Simulation summary

With ωB97M-V//ωB97X-D3(BJ), we obtain for gaseous Lu(OH)3 (name: trihydroxolutetium) a Lu 6s weight in the excess-electron MO of the relaxed anion of 46 %, a Lu 5d weight in the excess-electron MO of the relaxed anion of 11 %, an added-electron orbital character not attributable to occupied free-atom shells (geometry-optimized anion) of 38 % and an excess-electron orbital RMS radius (optimised anion) of 2.9 Å.

With ωB97X-D3(BJ), we obtain for gaseous Ir(hfac)(C2H4)2 (name: bis(ethylene)(hexafluoroacetylacetonato)iridium) a Hirshfeld atomic charge of Ir of 0.22 e, a Hirshfeld charge on the hexafluoroacetylacetonato ligand of -0.20 e and a Hirshfeld charge on each ethylene ligand of -0.01 e.

Calculations on the antipolar Pbca phase of HfO₂ (fully relaxed cell) with HSE06 on r2SCAN+rVV10 geometries (remark: not checked against measurements) yield an E − E_Pca2_1 of -13.4 meV per formula unit.

With r²SCAN, we obtain for an O atom (bonded to 1 In and 3 Zn; 3.76 Å from the defect) at an O vacancy (charge 0; the missing O was bonded to 1 In, 1 Ga and 2 Zn; nearest metals In at 1.5 Å, Ga at 1.8 Å, Zn at 2.2 Å, Zn at 2.7 Å and Ga at 3.5 Å) in InGaZnO₄ (amorphous, quench rate = 3 K/ps) (remark: not checked against measurements; a learned potential made the glass; includes a lasting rearrangement of the glass; with the core hole its sign may differ) an initial-state O 1s core-level shift (CLS) from the mean O binding energy in the defect-free film of -0.15 eV and a change in the atom's initial-state O 1s binding energy on introducing the defect of 0.04 eV.

Calculations on the gas-phase reaction MoOF4 + Si(OH)(CH3)(OSiH3)2 → MoO(OSi(CH3)(OSiH3)2)F3 + HF (second reactant: a molecular model of a silanol beside a methyl; surface modeled: a low-k organosilicate) with ωB97X-D3(BJ) (remark: the new group bends back onto the metal, which a surface may not allow) yield a ΔS_rxn at 298 K and 1 bar of -56.8 J/(mol K) and a zero-point energy correction to the reaction enthalpy of -3.1 kJ/mol.

With rev-vdW-DF2, we obtain for the reaction SiCl* + H* → HCl* + Si* on Si-terminated IrSi(011) (axes b < a < c) a dTS(Si-Cl), breaking bond of 2.74 Å, a length of the forming Cl-H bond in the transition state of 1.53 Å, an abs(ν_imag) at the TS, rigid slab of 503 cm-1, a q_Bader(ads) at the TS of 0.38 e and an E_ZPE(TS) − E_ZPE(IS) of -0.10 eV.

With LAK on r2SCAN geometries, we obtain for an O atom (bonded to 1 In and 2 Ga; 3.95 Å from the defect) at an O vacancy holding two H (charge 0; as two H on metals; the missing O was bonded to 2 In and 1 Ga; nearest metals In at 1.8 Å, Ga at 1.8 Å, In at 2.3 Å, Ga at 3.1 Å and Ga at 3.2 Å) in amorphous indium gallium zinc oxide with an atomic ratio of In:Ga:Zn = 1:3:2 (remark: such values missed their lab check; a learned potential made the glass) a ¹⁷O quadrupole coupling C_Q (eQV_zz/h) of 4.94 MHz.

With r2SCAN+rVV10, we obtain for the band of the Si-Cl stretch of Cl bonded to Si (mixed with the skeletal bend at Si bonded to two C, Cl and O; one mode per cell) at the reacting site after the step O-H* + SiMe3Cl → O-SiMe2Cl* + CH4 on amorphous SiO₂ with 4.1 OH/nm² (cell area 1.5 nm²) (remark: such values missed their lab check in r2SCAN+rVV10; one small patch, and a learned potential made the glass; the product may have lower forms; less sure, as it couples to atoms that were held) a harmonic frequency ω of 466 cm-1 and a ν̃_harm with H replaced by ²H of 452 cm-1.

With HSEsol, we obtain for the In_Sn–Hᵢ center in rutile SnO₂ (P4₂/mnm, No. 136) (minimum-energy configuration at every charge state) (remark: not checked against measurements) a lowest principal value of the force dipole tensor at defect charge q = 0 (positive when it dilates the crystal) of 4.7 eV, a middle principal value of the elastic dipole tensor Pij at q = 0 (positive = expands the crystal) of 7.9 eV and a largest principal value of the elastic dipole tensor in charge state 0 (positive for lattice expansion) of 10.9 eV.

With PBE0-D3(BJ) on r2SCAN+rVV10 geometries, we obtain for the reaction Si-O + H2O → Si-OH + H-O of one molecule with one Si-O bond in Si₄₂C₁₀O₆₄ model of amorphous silicon oxycarbide containing 9 at.% carbon and no hydrogen (for one 1.67 Å Si–O bond chosen for its low-energy transition state, attacked Si coordinated by 4 O, leaving O by 2 Si, Si–O–Si angle 133°) (remark: the same calculation in r2SCAN+rVV10 missed its lab check on reaction energies; the glass is a bond-switching model) an energy change on reaction, starting from the free gas and the gas-free glass (negative when favoured) of -1.70 eV.

With ωB97M-V//ωB97X-D3(BJ), we obtain for the gas-phase dissociative electron attachment e⁻ + InHMeCl → InHCl⁻ + CH3 (remark: not checked against measurements) a thermochemical onset at 0 K of 0.54 eV.

Calculations on gaseous ZnMe(OMe)⁻ (doublet, anion of: methoxo(methyl)zinc) with ωB97X-D3(BJ) (remark: the ion is at best metastable) yield a Hirshfeld atomic charge of Zn of 0.03 e, a Hirshfeld fragment charge of the CH3 ligand of -0.43 e, a Hirshfeld charge on the methoxy ligand of -0.60 e, a Hirshfeld spin population on the Zn atom of 0.68, a Hirshfeld spin population of the methyl group of 0.17 and a Hirshfeld ρ_spin(OCH₃) of 0.14.

Calculations on Co(0001) with adsorbed COS and no other surface species or termination layer (coverage 1.19 per nm², reacted: split into CO (on Co) and S (on Co), 1 S-C bond opened) with vdW-DF2 (remark: the same calculation in r2SCAN+rVV10 missed its lab check; other products may be lower) yield an energy change on reactive adsorption of the gas-phase molecule (negative if exothermic) of -2.19 eV.

With LDA, we obtain for a single SnTe sheet adopting the SnS crystal structure (ε_biaxial = +4%, nonpolar geometry using the polar state's lattice vectors) (remark: not checked against measurements) a ΔE vs. the polar structure of 19.26 meV per 4-atom cell.

With B2GP-PLYP-D3(BJ)//ωB97X-D3(BJ), we obtain for gaseous RuO3⁻ (doublet, anion of: ruthenium trioxide) (remark: spin-contaminated) a ΔEel(doublet → quartet) of 0.45 eV.

With CCSD(T)//ωB97X-D3(BJ), we obtain for the gas-phase DEA reaction CH₂FCl + e⁻ → CH₂F + Cl⁻ (remark: not checked against measurements) a thermochemical onset at 0 K of 0.04 eV.

Calculations on the reaction Mo(N(CH3)2)* + O* → Mo(CH3NCH2)* + OH* on Mo(111) with optB88-vdW//rev-vdW-DF2 (remark: this method puts whole depositions too far uphill) yield a reaction energy at infinite separation of the adsorbed species of 0.65 eV.

Calculations on NO adsorbed on the Al/Ni-terminated NiAl(110) surface with rev-vdW-DF2 (remark: this method missed its lab check on binding energies) yield an adsorption free energy in the harmonic approximation at 200 °C and 10 Pa of -0.81 eV, an adsorption free energy in the harmonic approximation at 300 °C and 10 Pa of -0.56 eV and an adsorption free energy in the harmonic approximation at 400 °C and 10 Pa of -0.31 eV.

With LAK + Landauer transport, we obtain for the CSL Σ=3 asymmetric tilt boundary in fcc Ir, with (441) of one grain facing (225) of the other and a common [11̄0] tilt axis (remark: the same calculation in r2SCAN missed its lab check) a specific resistance (resistance × area) of 0.289 fΩ m², a mean electron reflectivity seen from the (441) grain of 36.0 %, a mean electron reflectivity seen from the (225) grain of 36.9 % and a Landauer conductance divided by cross-sectional area of 1.259 ×10¹⁵ S/m².

With HISS, we obtain for a regular O atom near the interface of amorphous Al2O3 on β-Ga2O3(-201) (5.4 Å into the amorphous Al2O3 from interface 2, total charge +1, reaction: O-H → H on another O, sought towards the channel's middle) (remark: one path at one site in one model; the reactants have a lower arrangement; not checked against measurements) an Ea (forward) of 0.70 eV.

Calculations on electron-impact cracking of CH₃CCl₃ gas to CH₃CCl₂⁺ + Cl + 2e⁻ (parent molecule: 1,1,1-trichloroethane) with CCSD(T)//ωB97X-D3(BJ) yield a thermochemical onset at 0 K of 10.81 eV.

Calculations on initially bare Ni(110), after adsorbing 2.9 H per nm² (0.68 nm² cell) with r2SCAN+rVV10 (remark: its electronic state is in doubt) yield a mean net atomic charge (Bader) of added H with 3 Ni neighbors of -0.30 e and a mean H-Ni bond distance for added H coordinated to 3 Ni of 1.693 Å.

With CCSD(T)//ωB97X-D3(BJ), we obtain for the gas-phase DEA reaction GeH₃Cl + e⁻ → GeH₂Cl + H⁻ (remark: not checked against measurements) a thermochemical onset at 0 K of 2.84 eV.

Calculations on CHCHCCCH(a) → CHCHC(a) + CHC(a), NiSi(111), Ni/Si termination with harmonic transition-state theory on RPBE//rev-vdW-DF2 (remark: no saddle was found on the path) yield a decadic logarithm of the forward rate coefficient in s⁻¹ at 200 °C of -5.4, a decadic logarithm of the forward rate coefficient in s⁻¹ at 300 °C of -1.9, a decadic logarithm of the forward rate coefficient in s⁻¹ at 400 °C of 0.5 and a log10 of the site-normalized backward rate constant in s⁻¹ at unit coverages, 300 °C of 2.7.

Calculations on V₃Ga₂N (P4₁32, No. 213) (r2SCAN-optimized geometry) with r2SCAN + Boltzmann transport with a constant mean free path (remark: this method missed its lab check; a lower, magnetic state may exist; the mean Hall coefficient's sign depends on the scattering that is assumed; the bands' parts of the mean Hall coefficient nearly cancel, so unequal scattering could change even its sign) yield an ordinary Hall coefficient R0 in the weak-field limit at 295 K (negative for electron-like carriers) of 0.291 ×10⁻¹⁰ m³/C.

Calculations on a surface O atom (bonded to 4 Zn; 2.6 Å below the surface's top heavy atom; one of 8 alike) of hydroxylated wurtzite ZnO(10-10), with 3.0 terminal OH, 3.0 bridging OH and 3.0 H2O per nm² with r2SCAN+rVV10 yield a shortest O–Zn bond length of 1.95 Å and a max. O-Zn bond distance of 1.99 Å.

Calculations on rearranged GeH₄⁺ → GeH₃⁺ + H (gas phase) with ωB97M-V//ωB97X-D3(BJ) (remark: not checked against measurements) yield a ΔE_diss(0 K) of 1.25 eV.

With harmonic transition-state theory on RPBE//rev-vdW-DF2, we obtain for HCl* dissociation into Cl* and H* on N-precovered, Si-terminated tetragonal MoSi₂(112) (9.7 N/nm²) (surface cell area 1.24 nm²) (remark: the layer has a lower arrangement that the search missed; the barrier may be too high, as the path starts above the reactants' lowest state; the surface itself rearranges; may include a further rebuilding of the surface) a decadic logarithm of the reactive sticking coefficient at 300 °C in the absence of blocking by the layer of -7.9.

Calculations on polar o-Hf₀.₅Zr₀.₅O₂ with 6.25% of the cations replaced by Ga and 1.56% of the O sites left vacant as compensation (in-plane cell vectors of the polar phase's (111) plane scaled by +2% biaxial strain, own orientation of lowest energy, one special quasi-random Hf₁₅Zr₁₅Ga₂O₆₃ cell) with r2SCAN+rVV10 (remark: not checked against measurements) yield an energy relative to the polar o-phase (Pca2_1) film of 0.0 meV per formula unit.

With optB88-vdW//r2SCAN+rVV10, we obtain for bis(ethylcyclopentadienyl)ruthenium adsorbed on a full inhibitor layer of ethanol (bound by EtOH → C2H5O* + ½ H2; 5.7 per nm²) on bare Ru(0001) surface (1.57 nm² supercell) (remark: not checked against measurements) a molecular ΔE_ads (negative for binding) of -0.86 eV.

Calculations on an isolated neutral Fe–Ni atom pair (pair energy minus the sum of the isolated-atom energies, lowest state found) with scalar-relativistic MP2 (remark: not checked against measurements; far from CCSD(T), as second order isn't enough) yield an interaction energy at a separation of 1.1 Å of 35.68 eV, an interaction energy at a separation of 1.2 Å of 19.78 eV and an interaction energy at a separation of 1.3 Å of 11.93 eV.

With GGA-PBEsol, we obtain for randomly placed interstitial O atoms in NbSi2 (P6222) (5.8 per 100 lattice sites) a typical nearest-neighbour O–O separation of 3.48 Å, a typical dNN(O→Nb) of 2.30 Å, a typical dNN(O→Si) of 1.69 Å, a typical nearest-neighbour Nb–Nb separation of 3.24 Å, a typical dNN(Nb→Si) of 2.61 Å and a typical nearest-neighbour Si–Si separation of 2.55 Å.